DFT results

crystal	case	functional	VBM depth below vacuum [eV]
monoclinic La$_2$SiO$_5$	(010) face, O-terminated, with La beneath, from the bulk band edges	DFT-r2SCAN	6.16